DFT results

LDA predicts that a 2D form of boron arsenide in #42 (2-layer stack) (remark: doubtful: the cell's symmetry or starting geometry may have kept it from a lower structure) has an ionization potential of 4.95 eV.